Simulation summary

1. rhombohedral FOY, Cr<sub>i</sub> defect: DFT-HSE06 (remark: a lower state may be missing; less sure for a partly filled d or f shell; the carriers may be the host's own; a charge may not be stable; the host's gap may be too narrow; this method missed its lab check) (+4/+3) transition level above the valence band 0.43 eV, (+4/+3) transition level below the conduction band 6.21 eV